Computed values

With HSE06 on r²SCAN geometries, we obtain for a Zn atom (bonded to 4 O; 3.95 Å from the defect) at an O vacancy (charge +2; the missing O was bonded to 3 In and 1 Zn; nearest metals In at 2.1 Å, In at 2.2 Å, Zn at 2.4 Å, In at 2.8 Å and Zn at 3.5 Å) in amorphous In-Ga-Zn oxide (In:Ga:Zn = 1:1:2) (remark: such values missed their lab check; a learned potential made the glass; includes a lasting rearrangement of the glass) a ⁶⁷Zn NQCC (C_Q) of 19.3 MHz.
With r²SCAN with semicore states, we obtain for a Zn atom (bonded to 4 O at 1.89 to 2.12 Å) in amorphous InGaZnO_x (In/Ga/Zn molar ratio 5/1/6) (quenched, defect-free, sample ID 3) (remark: such values missed their lab check; a learned potential made the glass) a ⁶⁷Zn NQCC (C_Q) of 27.2 MHz.
With LAK on r²SCAN geometries, we obtain for a Zn atom (bonded to 4 O; 3.93 Å from the defect) at an O vacancy (charge 0; the missing O was bonded to 1 Ga and 3 Zn; nearest metals Zn at 1.7 Å, Zn at 1.8 Å, Ga at 1.8 Å, Zn at 2.6 Å and In at 3.4 Å) in amorphous form of InGaZnO₄ (remark: such values missed their lab check; a learned potential made the glass) a ⁶⁷Zn NQCC (C_Q) of 15.7 MHz.
With r²SCAN, we obtain for a Zn atom (neighbours O at 1.86, 1.91 and 1.91 Å; nearest metal Zn at 2.80 Å; 2.41 Å from the defect) at an O vacancy (charge +2; the missing O was bonded to 4 Zn; nearest metals Zn at 1.9 Å, Zn at 2.4 Å, Zn at 2.7 Å, Zn at 2.8 Å and Ga at 3.1 Å) in amorphous ternary oxide containing gallium and zinc in a mole ratio of 1 to 5 (remark: such values missed their lab check; a learned potential made the glass; includes a lasting rearrangement of the glass) a ⁶⁷Zn NQCC (C_Q) of 54.3 MHz and a quadrupole asymmetry parameter η of 0.12.
With HSE06 on r²SCAN geometries, we obtain for a Zn atom (bonded to 4 O; 3.67 Å from the defect) at interstitial H (charge -1; as H on metal; nearest metals Zn at 1.6 Å, Zn at 1.8 Å, Ga at 2.8 Å, Ga at 2.9 Å and Ga at 3.1 Å) in amorphous ternary oxide containing gallium and zinc in a mole ratio of 1 to 2 (remark: such values missed their lab check; a learned potential made the glass; usually not the lowest form at this charge; the sign means little, as η is near 1) a ⁶⁷Zn NQCC (C_Q) of -6.4 MHz.
Calculations on a Zn atom (bonded to 4 O; 3.57 Å from the defect) at an O vacancy holding one H (charge +1; as H on metal; the missing O was bonded to 1 In, 1 Ga and 2 Zn; nearest metals Ga at 1.9 Å, Zn at 2.0 Å, Zn at 2.4 Å, In at 2.8 Å and Zn at 3.6 Å) in amorphous InGaZnO_x (In/Ga/Zn molar ratio 1/3/6) with r²SCAN (remark: such values missed their lab check; a learned potential made the glass) yield a ⁶⁷Zn NQCC (C_Q) of 17.8 MHz and a quadrupole asymmetry parameter η of 0.27.
With HSE06 on r²SCAN geometries, we obtain for a Zn atom (bonded to 4 O; 2.43 Å from the defect) at an O vacancy (charge 0; the missing O was bonded to 1 In, 1 Ga and 2 Zn; nearest metals Ga at 1.7 Å, In at 1.9 Å, Zn at 2.4 Å, Zn at 2.9 Å and Zn at 2.9 Å) in amorphous In-Ga-Zn oxide (In:Ga:Zn = 3:1:2) (remark: such values missed their lab check; a learned potential made the glass; includes a lasting rearrangement of the glass) a ⁶⁷Zn NQCC (C_Q) of 38.5 MHz.
With HSE06 on r²SCAN geometries, we obtain for a Zn atom (bonded to 4 O; 3.49 Å from the defect) at an O vacancy holding two H (charge +2; as one H on metal and a hydroxyl; the missing O was bonded to 2 In and 2 Ga; nearest metals Ga at 1.8 Å, Ga at 2.2 Å, In at 2.4 Å, In at 2.5 Å and Zn at 3.5 Å) in amorphous In-Ga-Zn oxide (In:Ga:Zn = 4:2:3) (remark: such values missed their lab check; a learned potential made the glass) a ⁶⁷Zn NQCC (C_Q) of 18.8 MHz.
Calculations on a Zn atom (bonded to 4 O at 1.97 to 2.04 Å) in amorphous InGaZnO_x (In/Ga/Zn molar ratio 1/1/4) (quenched, defect-free, sample ID 3) with HSE06 on r²SCAN geometries (remark: such values missed their lab check; a learned potential made the glass; the sign means little, as η is near 1) yield a ⁶⁷Zn NQCC (C_Q) of 11.8 MHz.
With HSE06 on r²SCAN geometries, we obtain for a Zn atom (bonded to 4 O; 3.58 Å from the defect) (the higher in coupling of 2 such) at interstitial H (charge -1; as H on metal; nearest metals Zn at 1.7 Å, Zn at 1.7 Å, Zn at 2.6 Å, Zn at 2.6 Å and Zn at 2.7 Å) in amorphous ternary oxide containing indium and zinc in a mole ratio of 1 to 3 (remark: such values missed their lab check; a learned potential made the glass; usually not the lowest form at this charge) a ⁶⁷Zn NQCC (C_Q) of -15.1 MHz.
With LAK on r²SCAN geometries, we obtain for a Zn atom (bonded to 4 O at 1.92 to 2.22 Å) in amorphous InGaZnO_x (In/Ga/Zn molar ratio 1/3/2) (quenched, defect-free, sample ID 7) (remark: such values missed their lab check; a learned potential made the glass) a ⁶⁷Zn NQCC (C_Q) of 36.7 MHz.
Calculations on a Zn atom (bonded to 5 O; 2.48 Å from the defect) at interstitial H (charge +1; as a hydroxyl; nearest metals Zn at 2.3 Å, Zn at 2.5 Å, In at 2.7 Å, Zn at 2.7 Å and In at 2.9 Å) in amorphous ternary oxide containing indium and zinc in a mole ratio of 1 to 1 with HSE06 on r²SCAN geometries (remark: such values missed their lab check; a learned potential made the glass; includes a lasting rearrangement of the glass) yield a ⁶⁷Zn NQCC (C_Q) of 17.7 MHz.